First-principles data

## half-Heusler PtTiGe, +1% equibiaxial strain in (111)
LDA results
remark: doubtful: it includes the strain energy of another functional's geometry
strain energy per atom: 8.095 meV per atom

## SnNiLaH2 (P63/mmc), +3% [0001] uniaxial strain, lateral dimensions fixed
PBE results
D(E) averaged from about 0.2 eV below to about 0.2 eV above EF: 0.401 states/eV per atom
strain energy per atom: 4.349 meV per atom
uniaxial stress (tension positive): 2.923 GPa

## ordered InAs0.5Sb0.5 (P-4m2)
TPSS results
mean atomic volume: 32 Å³/atom

## Cu4Au3 (Imm2), under biaxial strain of +2% in the (001) plane, other dimensions fixed
PBEsol results
nearest-neighbor distance averaged over all atoms: 2.611 Å
minimum distance from Cu to its nearest neighbors: 2.488 Å
distance from Cu to its farthest first-shell neighbor: 2.909 Å

## ordered W0.5Mo0.5N (P-3m1)
revTPSS results
theoretical VBM–CBM gap: 0.0 eV

## VGe2Sb (R3m)
SCAN results
remark: doubtful: it includes the strain energy of another functional's geometry
formation enthalpy: 0.2 eV per atom

## chromium(III) nitride (CrN) (I4/mmm)
rVV10 results
ΘD (elastic): 779.8 K

## KGaF4 (I-4m2)
PBE results
hole effective mass (harmonic mean over directions): 4.017 m_e